Relaxed structures from a DFT study of In on Si's site at the C core of the Frank partial of vacancy type in SiC (P63mc)

They can include metastable forms and reference structures, such as a clean host or a free molecule. Learned potentials proposed many of the starting structures, and made any amorphous part.

The defect in the dipole's cell (C360InSi359, charge -1), relaxed in r2SCAN:
720
Lattice="15.9459 -19.0004 0.0069 16.0182 19.0004 0.1043 0 0 12.3107" pbc="T T T"
Si 19.472 -8.435 0.048
C 14.196 -6.492 0.049
C 21.251 -8.997 0.052
C 19.481 -6.547 0.071
Si 15.979 -5.927 0.068
Si 21.235 -5.867 0.074
C 16.033 -4.057 0.104
C 21.255 -4.001 0.094
C 10.708 -3.686 0.064
Si 12.601 -3.362 0.099
Si 17.797 -3.436 0.11
C 8.955 2.881 0.116
Si 21.25 3.99 0.147
C 10.69 5.592 0.118
Si 7.118 5.746 0.067
C 16.013 5.93 0.125
C 21.277 5.85 0.107
Si 12.455 6.368 0.121
Si 17.771 6.569 0.116
C 7.125 7.655 0.065
C 12.467 8.251 0.098
C 17.769 8.462 0.091
Si 10.659 8.677 0.088
Si 15.992 9.077 0.091
C 10.662 10.561 0.066
C 12.985 -1.608 0.172
C 17.89 -1.565 0.15
Si 16.146 -0.941 0.16
Si 21.364 -0.915 0.151
C 16.13 0.928 0.194
Si 14.388 1.546 0.208
Si 19.542 1.549 0.223
C 14.295 3.411 0.166
C 19.496 3.421 0.157
Si 10.736 3.71 0.16
Si 16.032 4.054 0.155
In 11.018 -0.996 0.252
C 21.28 0.915 0.304
C 11.005 1.083 0.305
Si 9.205 1.03 0.4
Si 6.336 0.235 1.225
C 4.474 -0.358 1.343
C 25.259 0.461 1.345
C 7.964 -3.336 1.396
C 2.617 -2.903 1.444
Si 4.447 -2.307 1.418
Si 0.784 0.323 1.423
C 16.778 -16.754 1.468
C 18.615 -14.201 1.519
C 13.232 -14.038 1.499
Si 15.03 -13.488 1.512
Si 20.405 -13.519 1.547
C 15.04 -11.57 1.542
C 9.73 -11.098 1.517
Si 13.284 -10.821 1.535
C 7.942 -8.387 1.501
Si 11.511 -8.143 1.536
C 6.152 -5.683 1.476
Si 7.958 -5.227 1.457
Si 24.232 -1.105 1.539
C 30.887 -0.307 1.535
Si 27.184 0.532 1.477
C 6.334 2.288 1.481
Si 2.662 2.876 1.468
C 20.399 -11.588 1.574
Si 18.607 -10.997 1.561
C 18.597 -9.097 1.581
C 13.264 -8.931 1.554
C 23.924 -8.749 1.601
Si 16.828 -8.456 1.576
Si 22.117 -8.307 1.596
C 16.844 -6.568 1.603
C 22.117 -6.439 1.61
C 11.517 -6.264 1.554
Si 18.609 -5.936 1.614
Si 13.341 -5.841 1.598
Si 23.865 -5.713 1.6
C 18.65 -4.064 1.643
C 23.845 -3.892 1.597
Si 20.399 -3.405 1.642
Si 9.771 -3 1.646
Si 25.498 -2.979 1.592
C 29.106 -2.935 1.566
C 27.364 2.521 1.561
Si 29.186 3.027 1.574
Si 8.029 3.311 1.632
Si 23.878 3.801 1.577
C 8.025 5.225 1.622
C 23.933 5.647 1.588
Si 25.754 6.005 1.6
Si 9.778 6.092 1.645
Si 20.415 6.508 1.644
C 9.796 7.98 1.628
Si 7.981 8.371 1.606
C 15.125 8.424 1.635
C 20.417 8.389 1.622
Si 23.993 8.726 1.608
Si 13.329 8.938 1.631
Si 18.655 9.076 1.626
C 13.318 10.839 1.608
C 18.639 10.974 1.607
Si 11.509 11.295 1.602
Si 22.197 11.413 1.602
Si 16.856 11.632 1.604
C 11.494 13.211 1.589
C 16.836 13.554 1.583
Si 13.215 14.085 1.58
Si 18.633 14.173 1.576
Si 14.968 16.754 1.553
C 13.41 -4.007 1.655
Si 15.189 -3.415 1.656
C 15.337 -1.555 1.728
C 20.501 -1.545 1.684
Si 13.607 -0.928 1.729
Si 18.741 -0.939 1.696
Si 16.961 1.559 1.732
C 11.695 3.347 1.733
C 16.899 3.437 1.697
C 22.094 3.359 1.69
Si 13.416 3.996 1.704
Si 18.643 4.054 1.691
C 13.378 5.848 1.665
C 18.643 5.93 1.659
Si 15.127 6.537 1.659
C 13.571 0.922 1.758
C 18.702 0.927 1.753
Si 11.827 1.524 1.816
Si 22.169 1.514 1.882
C 9.771 -1.219 2.03
C 8.702 -0.067 2.101
C 7.224 -0.538 2.64
Si 24.479 1.276 2.831
Si 7.173 -2.501 2.898
Si 3.559 0.303 2.917
C 14.038 -16.692 3.003
Si 15.871 -16.098 3.012
C 15.911 -14.173 3.046
Si 12.381 -13.296 3.043
Si 8.844 -7.844 3.039
C 8.828 -5.948 3.017
Si 5.308 -4.946 3.006
C 5.335 -3.006 2.968
C 1.709 -0.326 2.953
C 28.056 -0.27 3.039
C 3.579 2.237 3
Si 5.4 2.907 3.027
Si 17.712 -13.557 3.061
C 17.716 -11.638 3.093
C 12.382 -11.384 3.07
Si 15.942 -10.97 3.086
Si 21.263 -10.885 3.122
Si 10.636 -10.566 3.059
C 15.936 -9.076 3.108
C 21.251 -8.996 3.129
C 10.598 -8.676 3.07
Si 14.178 -8.369 3.103
Si 19.472 -8.435 3.126
Si 24.797 -8.043 3.14
C 14.2 -6.497 3.133
C 19.481 -6.547 3.149
C 24.799 -6.171 3.138
Si 15.983 -5.931 3.148
Si 10.661 -5.568 3.093
Si 26.52 -5.272 3.134
C 10.71 -3.709 3.149
Si 22.993 -3.318 3.136
C 26.493 -3.342 3.127
Si 28.156 -2.335 3.099
C 23.161 -1.421 3.11
Si 29.957 0.355 3.071
C 24.699 3.093 3.094
Si 26.543 3.326 3.111
C 5.379 4.873 3.08
C 26.601 5.248 3.135
Si 7.116 5.748 3.146
Si 23.075 6.331 3.139
C 7.124 7.657 3.144
C 23.076 8.205 3.146
C 10.662 10.561 3.143
C 21.301 10.845 3.145
C 15.973 10.981 3.147
Si 14.173 11.55 3.143
Si 19.536 11.586 3.141
C 14.144 13.492 3.123
C 19.522 13.505 3.12
Si 15.925 14.187 3.118
C 15.897 16.116 3.096
Si 17.722 16.749 3.084
Si 21.235 -5.867 3.152
C 16.039 -4.063 3.187
C 21.256 -4 3.172
Si 17.8 -3.438 3.191
Si 12.547 -3.335 3.177
C 17.9 -1.566 3.239
Si 21.365 -0.915 3.23
C 8.988 2.878 3.2
C 14.302 3.41 3.245
C 19.496 3.421 3.235
Si 10.737 3.756 3.241
Si 21.25 3.99 3.225
Si 16.036 4.055 3.233
C 10.686 5.615 3.199
C 16.013 5.93 3.202
C 21.277 5.851 3.185
Si 12.457 6.374 3.198
Si 17.771 6.57 3.194
C 12.468 8.254 3.176
C 17.769 8.463 3.169
Si 10.658 8.678 3.165
Si 21.32 8.956 3.157
Si 15.991 9.077 3.169
C 12.688 -1.509 3.255
Si 16.163 -0.934 3.254
C 16.135 0.932 3.276
Si 14.393 1.548 3.284
Si 19.543 1.55 3.301
Si 10.963 -0.868 3.358
C 11.035 0.924 3.379
C 21.281 0.915 3.382
Si 9.214 1.038 3.488
Si 6.34 0.229 4.304
C 4.479 -0.358 4.426
C 25.26 0.461 4.422
C 16.778 -16.753 4.546
Si 7.97 -5.215 4.538
C 7.997 -3.309 4.483
C 2.62 -2.902 4.522
Si 4.451 -2.306 4.495
Si 0.784 0.323 4.502
Si 2.661 2.876 4.547
C 18.614 -14.201 4.597
C 13.231 -14.037 4.577
Si 15.03 -13.488 4.589
Si 20.405 -13.519 4.626
C 15.04 -11.571 4.619
C 9.73 -11.097 4.595
Si 18.606 -10.997 4.639
Si 13.284 -10.822 4.613
C 13.264 -8.933 4.633
C 7.943 -8.385 4.578
Si 11.512 -8.144 4.615
C 11.519 -6.265 4.633
C 6.163 -5.672 4.553
C 29.106 -2.935 4.643
Si 24.234 -1.105 4.616
C 30.887 -0.307 4.614
Si 27.185 0.532 4.555
C 6.342 2.288 4.559
C 27.364 2.522 4.639
Si 14.968 16.754 4.631
C 20.399 -11.588 4.652
C 18.597 -9.097 4.658
C 23.923 -8.747 4.678
Si 16.829 -8.457 4.655
Si 22.117 -8.307 4.673
C 16.846 -6.57 4.683
C 22.118 -6.438 4.687
Si 18.611 -5.938 4.692
Si 13.339 -5.829 4.669
Si 23.865 -5.713 4.678
C 18.653 -4.066 4.722
C 13.4 -3.981 4.716
C 23.846 -3.892 4.675
Si 15.185 -3.417 4.727
Si 20.401 -3.405 4.721
Si 9.819 -2.996 4.689
Si 25.499 -2.98 4.669
Si 29.186 3.027 4.651
Si 8.037 3.311 4.712
Si 23.879 3.801 4.655
C 8.025 5.223 4.699
C 23.934 5.647 4.666
C 13.374 5.842 4.742
C 18.644 5.932 4.737
Si 25.754 6.006 4.678
Si 9.774 6.1 4.727
Si 15.126 6.535 4.737
Si 20.416 6.509 4.721
C 9.794 7.985 4.709
Si 7.98 8.374 4.684
C 15.123 8.423 4.713
C 20.418 8.391 4.7
Si 23.994 8.727 4.685
Si 13.328 8.939 4.71
Si 18.655 9.077 4.703
C 13.318 10.84 4.686
C 18.64 10.976 4.685
Si 11.509 11.295 4.679
Si 22.201 11.419 4.679
Si 16.856 11.633 4.682
C 11.494 13.212 4.667
C 16.837 13.555 4.661
Si 13.214 14.086 4.658
Si 18.635 14.174 4.653
C 15.285 -1.552 4.776
C 20.505 -1.545 4.765
Si 13.552 -0.915 4.796
Si 18.746 -0.937 4.777
C 13.571 0.929 4.833
C 18.704 0.928 4.832
Si 16.964 1.564 4.812
C 11.684 3.328 4.789
C 16.902 3.44 4.776
C 22.095 3.36 4.768
Si 13.414 3.989 4.776
Si 18.645 4.056 4.77
C 9.958 -1.174 4.928
Si 11.828 1.512 4.887
Si 22.171 1.515 4.959
C 8.763 -0.064 5.136
C 7.275 -0.552 5.695
Si 24.479 1.276 5.908
C 5.342 -3.002 6.045
Si 7.18 -2.503 5.979
C 1.711 -0.325 6.031
Si 3.561 0.304 5.996
C 14.037 -16.692 6.081
Si 15.871 -16.098 6.09
C 15.911 -14.173 6.124
Si 17.711 -13.556 6.139
Si 12.381 -13.296 6.121
C 12.382 -11.385 6.147
Si 10.636 -10.566 6.137
C 10.598 -8.677 6.148
Si 8.845 -7.844 6.117
C 8.831 -5.946 6.096
Si 5.312 -4.944 6.085
C 28.056 -0.27 6.116
Si 29.957 0.355 6.149
C 3.581 2.237 6.077
Si 5.403 2.908 6.105
C 17.715 -11.637 6.17
Si 15.941 -10.969 6.164
Si 21.263 -10.885 6.199
C 15.934 -9.075 6.186
C 21.251 -8.996 6.207
Si 14.176 -8.365 6.178
Si 19.472 -8.435 6.204
Si 24.797 -8.042 6.218
C 14.196 -6.488 6.205
C 19.483 -6.548 6.227
C 24.799 -6.171 6.216
Si 15.982 -5.929 6.223
Si 21.236 -5.867 6.23
Si 10.661 -5.566 6.171
Si 26.52 -5.271 6.212
C 21.258 -4.001 6.25
C 10.711 -3.707 6.22
Si 22.995 -3.318 6.213
C 26.493 -3.341 6.205
Si 28.156 -2.335 6.177
C 23.165 -1.421 6.188
C 24.699 3.093 6.172
Si 26.543 3.326 6.188
C 5.379 4.873 6.158
C 26.601 5.248 6.212
Si 7.115 5.748 6.223
Si 23.075 6.331 6.216
C 7.124 7.657 6.221
C 23.077 8.205 6.223
C 17.768 8.463 6.247
Si 10.658 8.68 6.243
Si 21.321 8.958 6.233
Si 15.991 9.077 6.247
C 10.662 10.563 6.221
C 21.302 10.848 6.221
C 15.973 10.981 6.225
Si 14.173 11.551 6.22
Si 19.537 11.588 6.219
C 14.144 13.493 6.2
C 19.525 13.507 6.197
Si 15.925 14.187 6.195
C 15.898 16.117 6.173
Si 17.723 16.75 6.162
C 16.035 -4.06 6.26
Si 17.798 -3.438 6.265
Si 12.55 -3.331 6.258
C 17.881 -1.564 6.306
C 12.7 -1.507 6.341
Si 16.136 -0.935 6.316
Si 21.371 -0.914 6.306
C 16.131 0.931 6.349
C 8.989 2.869 6.277
C 14.299 3.411 6.32
C 19.498 3.423 6.313
Si 10.736 3.747 6.313
Si 21.252 3.991 6.303
Si 16.035 4.056 6.31
C 10.688 5.608 6.273
C 16.012 5.931 6.28
C 21.278 5.851 6.262
Si 12.457 6.373 6.276
Si 17.771 6.571 6.271
C 12.467 8.253 6.253
Si 10.991 -0.856 6.401
Si 14.391 1.549 6.364
Si 19.546 1.553 6.378
C 11.051 0.933 6.454
C 21.284 0.916 6.46
Si 9.228 1.026 6.561
Si 6.358 0.227 7.38
C 4.488 -0.357 7.5
C 25.259 0.461 7.5
C 16.778 -16.753 7.623
C 6.163 -5.673 7.632
Si 7.97 -5.219 7.619
C 7.999 -3.314 7.562
C 2.622 -2.902 7.598
Si 4.454 -2.305 7.573
Si 0.784 0.323 7.579
Si 27.184 0.532 7.633
C 6.346 2.287 7.635
Si 2.661 2.877 7.623
C 18.614 -14.2 7.674
C 13.231 -14.037 7.654
Si 15.03 -13.488 7.667
Si 20.404 -13.518 7.703
C 15.04 -11.57 7.697
C 20.399 -11.587 7.729
C 9.73 -11.098 7.672
Si 18.606 -10.997 7.717
Si 13.284 -10.822 7.69
C 18.597 -9.097 7.736
C 13.264 -8.932 7.708
Si 16.829 -8.457 7.731
C 7.943 -8.386 7.655
Si 11.512 -8.144 7.693
C 11.518 -6.265 7.711
Si 13.338 -5.828 7.746
Si 25.499 -2.98 7.748
C 29.106 -2.934 7.721
Si 24.234 -1.105 7.695
C 30.887 -0.307 7.691
C 27.364 2.522 7.717
Si 29.186 3.027 7.729
Si 23.879 3.801 7.732
C 23.934 5.647 7.743
C 11.494 13.212 7.744
C 16.837 13.555 7.737
Si 13.215 14.086 7.736
Si 18.635 14.174 7.731
Si 14.968 16.754 7.709
C 23.923 -8.747 7.756
Si 22.117 -8.307 7.751
C 16.846 -6.57 7.757
C 22.118 -6.438 7.766
Si 18.611 -5.938 7.768
Si 23.865 -5.713 7.756
C 18.653 -4.066 7.795
C 13.398 -3.981 7.793
C 23.846 -3.892 7.753
Si 15.184 -3.416 7.805
Si 20.401 -3.405 7.796
Si 9.821 -3 7.757
C 20.505 -1.545 7.835
Si 18.747 -0.937 7.843
Si 8.039 3.31 7.789
C 22.095 3.36 7.846
Si 18.645 4.056 7.847
C 8.026 5.223 7.773
C 13.374 5.843 7.819
C 18.643 5.932 7.814
Si 25.754 6.006 7.756
Si 9.775 6.098 7.804
Si 15.126 6.535 7.815
Si 20.416 6.509 7.798
C 9.795 7.983 7.784
Si 7.98 8.374 7.761
C 15.123 8.423 7.79
C 20.417 8.39 7.776
Si 23.994 8.726 7.763
Si 13.328 8.939 7.787
Si 18.655 9.077 7.78
C 13.318 10.84 7.763
C 18.64 10.976 7.761
Si 11.509 11.296 7.758
Si 22.201 11.418 7.757
Si 16.856 11.633 7.759
C 15.285 -1.552 7.852
C 9.959 -1.172 7.925
Si 13.551 -0.915 7.885
C 13.572 0.929 7.914
C 18.704 0.929 7.905
Si 16.964 1.564 7.886
C 11.684 3.33 7.862
C 16.901 3.441 7.851
Si 13.413 3.99 7.854
Si 11.831 1.514 7.971
Si 22.171 1.515 8.038
C 8.766 -0.07 8.2
C 7.281 -0.568 8.764
Si 24.479 1.276 8.986
C 5.337 -3.005 9.121
Si 7.177 -2.515 9.06
C 1.711 -0.325 9.107
Si 3.562 0.305 9.071
C 14.038 -16.692 9.158
Si 15.871 -16.098 9.167
C 15.911 -14.173 9.201
Si 17.712 -13.556 9.217
Si 12.381 -13.296 9.198
C 17.716 -11.638 9.248
C 12.382 -11.384 9.225
Si 15.942 -10.97 9.242
Si 10.636 -10.566 9.215
C 10.598 -8.677 9.225
Si 8.844 -7.847 9.195
C 8.827 -5.952 9.175
Si 10.657 -5.566 9.25
Si 5.308 -4.948 9.164
C 28.056 -0.27 9.194
Si 29.957 0.356 9.227
C 3.58 2.238 9.153
Si 5.401 2.907 9.181
C 24.699 3.094 9.25
C 5.38 4.874 9.234
C 15.897 16.116 9.25
Si 17.723 16.75 9.238
Si 21.263 -10.885 9.277
C 15.936 -9.076 9.263
C 21.251 -8.996 9.285
Si 14.178 -8.369 9.253
Si 19.472 -8.435 9.281
Si 24.797 -8.043 9.296
C 14.199 -6.496 9.276
C 19.481 -6.547 9.305
C 24.799 -6.172 9.294
Si 15.983 -5.93 9.298
Si 21.235 -5.867 9.308
Si 26.52 -5.272 9.29
C 16.04 -4.063 9.332
C 21.256 -4 9.327
C 10.702 -3.706 9.294
Si 17.801 -3.437 9.339
Si 12.543 -3.331 9.339
Si 22.993 -3.318 9.291
C 26.493 -3.341 9.284
Si 28.156 -2.335 9.255
C 23.161 -1.421 9.265
Si 26.544 3.326 9.266
C 26.601 5.248 9.29
C 10.687 5.61 9.349
Si 7.116 5.749 9.299
C 21.277 5.851 9.339
Si 23.075 6.331 9.294
Si 17.771 6.57 9.349
C 7.124 7.657 9.297
C 23.077 8.204 9.3
C 12.468 8.253 9.331
C 17.769 8.463 9.324
Si 10.659 8.678 9.322
Si 21.32 8.956 9.31
Si 15.991 9.077 9.324
C 10.662 10.561 9.299
C 21.301 10.844 9.297
C 15.973 10.981 9.302
Si 14.173 11.55 9.298
Si 19.536 11.586 9.296
C 14.144 13.492 9.278
C 19.523 13.506 9.274
Si 15.925 14.187 9.273
C 17.901 -1.565 9.372
C 12.683 -1.506 9.423
Si 10.951 -0.859 9.45
Si 16.164 -0.933 9.378
Si 21.365 -0.915 9.383
C 16.135 0.933 9.423
Si 14.392 1.55 9.445
C 8.987 2.873 9.351
C 14.3 3.411 9.396
C 19.496 3.421 9.39
Si 10.736 3.749 9.388
Si 21.25 3.99 9.38
Si 16.035 4.055 9.387
C 16.013 5.93 9.357
Si 12.457 6.373 9.354
C 11.04 0.932 9.529
C 21.281 0.915 9.537
Si 19.543 1.551 9.456
Si 9.214 1.028 9.634
Si 6.362 0.232 10.455
C 7.96 -3.353 10.643
Si 4.45 -2.304 10.649
C 4.483 -0.357 10.574
C 25.259 0.461 10.578
C 16.778 -16.753 10.7
C 13.232 -14.037 10.732
Si 15.03 -13.488 10.745
C 7.942 -8.388 10.734
C 6.149 -5.688 10.71
Si 7.955 -5.237 10.699
C 2.619 -2.903 10.675
Si 0.784 0.323 10.655
Si 27.184 0.532 10.71
C 6.339 2.289 10.71
Si 2.662 2.877 10.701
C 18.615 -14.2 10.752
Si 20.405 -13.518 10.78
C 15.04 -11.57 10.775
C 20.399 -11.587 10.807
C 9.73 -11.098 10.75
Si 18.606 -10.997 10.794
Si 13.284 -10.821 10.768
C 18.597 -9.097 10.813
C 13.264 -8.931 10.786
C 23.924 -8.749 10.834
Si 16.828 -8.456 10.809
Si 22.117 -8.307 10.829
Si 11.511 -8.143 10.771
C 16.844 -6.568 10.836
C 22.117 -6.439 10.843
C 11.518 -6.264 10.788
Si 18.609 -5.936 10.846
Si 13.342 -5.841 10.815
Si 23.865 -5.713 10.834
C 23.845 -3.892 10.831
Si 9.772 -3.001 10.813
Si 25.498 -2.98 10.825
C 29.106 -2.935 10.799
C 9.779 -1.187 10.837
Si 24.232 -1.105 10.772
C 30.887 -0.307 10.768
C 27.364 2.521 10.794
Si 29.186 3.027 10.807
Si 23.878 3.801 10.81
C 8.025 5.226 10.848
C 23.933 5.647 10.821
Si 25.754 6.005 10.833
Si 7.982 8.371 10.839
Si 23.993 8.725 10.841
C 13.318 10.839 10.841
C 18.639 10.975 10.839
Si 11.51 11.295 10.835
Si 22.195 11.411 10.835
Si 16.856 11.632 10.837
C 11.494 13.211 10.822
C 16.836 13.555 10.815
Si 13.215 14.086 10.813
Si 18.634 14.173 10.808
Si 14.968 16.754 10.786
C 18.65 -4.064 10.875
C 13.411 -4.006 10.85
Si 15.191 -3.414 10.874
Si 20.399 -3.405 10.875
C 15.337 -1.553 10.897
C 20.501 -1.545 10.916
Si 13.609 -0.924 10.938
Si 18.741 -0.939 10.924
Si 8.03 3.314 10.863
C 11.689 3.335 10.927
C 16.899 3.438 10.93
C 22.094 3.359 10.924
Si 13.411 3.991 10.929
Si 18.642 4.054 10.925
C 13.376 5.844 10.897
C 18.643 5.93 10.892
Si 9.778 6.091 10.884
Si 15.126 6.535 10.893
Si 20.415 6.508 10.876
C 9.796 7.979 10.863
C 15.124 8.423 10.868
C 20.417 8.389 10.854
Si 13.328 8.938 10.865
Si 18.655 9.076 10.858
C 13.571 0.924 10.99
C 18.702 0.927 10.984
Si 16.961 1.56 10.965
Si 11.822 1.513 11.05
Si 22.169 1.514 11.115
C 8.72 -0.058 11.265
C 7.248 -0.564 11.856
Si 7.163 -2.522 12.132
Si 3.559 0.304 12.146
Si 24.478 1.275 12.064
C 14.038 -16.692 12.236
Si 15.871 -16.098 12.245
Si 5.304 -4.951 12.24
C 5.327 -3.008 12.2
C 1.709 -0.326 12.184
C 3.58 2.237 12.231
C 15.911 -14.173 12.279
Si 17.712 -13.557 12.294
Si 12.381 -13.296 12.276
C 17.716 -11.637 12.326
C 12.382 -11.384 12.302
Si 15.942 -10.969 12.319
Si 10.636 -10.567 12.292
C 15.935 -9.076 12.341
C 10.599 -8.679 12.303
Si 14.177 -8.366 12.333
Si 8.846 -7.847 12.273
C 8.829 -5.952 12.252
Si 10.659 -5.553 12.325
Si 28.156 -2.335 12.332
C 23.161 -1.421 12.343
C 28.056 -0.27 12.272
Si 29.957 0.355 12.304
Si 5.401 2.908 12.258
C 24.699 3.093 12.327
Si 26.543 3.326 12.344
C 5.38 4.873 12.312
C 15.897 16.116 12.328
Si 17.722 16.75 12.316
Si 21.263 -10.886 12.354
Si 24.798 -8.044 12.374
C 24.799 -6.172 12.371
Si 26.52 -5.272 12.367
Si 22.993 -3.318 12.369
C 26.493 -3.341 12.361
C 26.601 5.248 12.368
Si 23.075 6.33 12.372
C 23.076 8.203 12.379
Si 21.32 8.954 12.389
C 21.299 10.841 12.377
C 15.973 10.981 12.38
Si 14.173 11.55 12.376
Si 19.535 11.585 12.374
C 14.144 13.492 12.355
C 19.519 13.504 12.352
Si 15.925 14.187 12.35
